Calculated properties

Crystal & Symmetry & Functional & Remark & Result \\
\hline
CuPt-ordered In2SbAs & R3m & DFT (PBEsol) & - & mass density 5.687 g/cm³; average nearest-neighbor distance ⟨d_NN⟩ 2.679 Å \\
SnGaYMgN4 & Pm, monoclinic & DFT (PBEsol) & doubtful & low-frequency dielectric constant 12.3 \\